First-principles data

Calculations on NbNi2Al [P63/mmc] with r²SCAN+rVV10 yield a near-Fermi-level density of states (DOS, window half-width ≈ 0.4 eV) of 0.518 states/eV per atom. Calculations on vanadium at the tantalum position in FeTaAs [Pnma, No. 62] (1 in 8) with r2SCAN meta-GGA yield a near-Fermi-level density of states (DOS, window half-width ≈ 0.4 eV) of 0.527 states/eV per atom. Calculations on the point defect Mn_Cr (site 2 of 3) in Cr5B6 [Cmmm, No. 65] (1 in 20) with DFT (PBEsol) yield a near-Fermi-level density of states (DOS, window half-width ≈ 0.4 eV) of 0.668 states/eV per atom, a degree of spin polarisation around EF of 2.07 %, a net spin magnetic moment per cell of 0.978 μ_B and a max. atomic spin moment ms of 0.845 μ_B. Calculations on Zr8N2O3 [C2/m, No. 12] with HSE03 yield a near-Fermi-level density of states (DOS, window half-width ≈ 0.4 eV) of 0.329 states/eV per atom. With DFT-LDA, we obtain for the neutral point defect Vac_Cu (6-fold site) in Al2Cu9Y3 [C2/m, No. 12] (28-atom cell) a near-Fermi-level density of states (DOS, window half-width ≈ 0.4 eV) of 0.528 states/eV per atom. Calculations on the point defect Pb_In in InHgCl [I4/mmm, No. 139] (1 in 10) with rVV10 yield a near-Fermi-level density of states (DOS, window half-width ≈ 0.4 eV) of 0.210 states/eV per atom. Calculations on Zn6Cr [I4/mmm, No. 139] with r2SCAN meta-GGA yield a near-Fermi-level density of states (DOS, window half-width ≈ 0.4 eV) of 0.340 states/eV per atom and a max. atomic spin moment ms of 2.957 μ_B. With r²SCAN+D3(BJ), we obtain for SrVO3 [R-3m] (remark: doubtful: the cells may be in different spin or electronic states, so their differences needn't come from the stated change) a near-Fermi-level density of states (DOS, window half-width ≈ 0.4 eV) of 0.347 states/eV per atom. Calculations on the point defect P_Se (site 1 of 2) in Y8C3NSe4 [R-3m, No. 166] (1 in 8) with DFT (PBEsol) yield a near-Fermi-level density of states (DOS, window half-width ≈ 0.4 eV) of 0.113 states/eV per atom. With r2SCAN meta-GGA, we obtain for Hg substituting for Au in Mg5AuZn2 [I4/mcm] (12.5% Hg) a near-Fermi-level density of states (DOS, window half-width ≈ 0.4 eV) of 0.299 states/eV per atom. With r2SCAN meta-GGA, we obtain for the point defect Sn_Ga in Ga2PdY [Cmcm, No. 63] (1 in 16) a near-Fermi-level density of states (DOS, window half-width ≈ 0.4 eV) of 0.358 states/eV per atom. With r²SCAN+SOC, we obtain for the point defect W_Ir in Cu3Au-type Ir3V (1 in 24) a near-Fermi-level density of states (DOS, window half-width ≈ 0.4 eV) of 0.631 states/eV per atom. With r2SCAN meta-GGA, we obtain for the neutral point defect Si_Ge in TaTi3Ge2Si6 [C222, No. 21] (24-atom cell) a near-Fermi-level density of states (DOS, window half-width ≈ 0.4 eV) of 0.270 states/eV per atom. Calculations on the neutral point defect Vac_Pd (next to 9 Pd and 3 Zn) in ZnPd5 [P-62m, No. 189] (36-atom cell) with DFT (PBEsol) yield a near-Fermi-level density of states (DOS, window half-width ≈ 0.4 eV) of 1.220 states/eV per atom. Calculations on Ti4CSb2P [P-3m1, No. 164] with DFT (PBEsol) yield a near-Fermi-level density of states (DOS, window half-width ≈ 0.4 eV) of 0.604 states/eV per atom. Calculations on the point defect Ag_Mg in half-Heusler NiMgSb (1 in 8) with HSEsol yield a near-Fermi-level density of states (DOS, window half-width ≈ 0.4 eV) of 0.362 states/eV per atom.